CuAlSeS (I2_12_12_1, No. 24), Yb_Cu, in the growth regime where the defect forms most readily
functional: r2SCAN with HSE06 band edges
remark: further charges may be stable
charge-state +1 formation energy (EF at the VB maximum): 0.47 eV
charge-state 0 formation energy (EF at the VB maximum): 2.82 eV
charge-state -1 formation energy (EF at the VB maximum): 5.12 eV

CaV2O6 (calcium metavanadate) (C2/m, No. 12), H_i, in the growth regime where the defect forms most readily
functional: r2SCAN with HSE06 band edges
charge-state +1 formation energy (EF at the VB maximum): -2.55 eV
charge-state 0 formation energy (EF at the VB maximum): 0.43 eV

chalcopyrite BeSnAs2 (I-42d), Sn on Be's site, in the growth that favours it most
functional: r2SCAN with HSE06 band edges
remark: further charges may be stable
charge-state +2 formation energy (EF at the VB maximum): -0.12 eV
charge-state +1 formation energy (EF at the VB maximum): 1.12 eV
charge-state 0 formation energy (EF at the VB maximum): 2.43 eV

HgBeSe2 (I-42d, No. 122), Br_Se, in the growth regime where the defect forms most readily
functional: r2SCAN with HSE06 band edges
charge-state +1 formation energy (EF at the VB maximum): -0.52 eV
charge-state 0 formation energy (EF at the VB maximum): 1.33 eV
charge-state -1 formation energy (EF at the VB maximum): 3.87 eV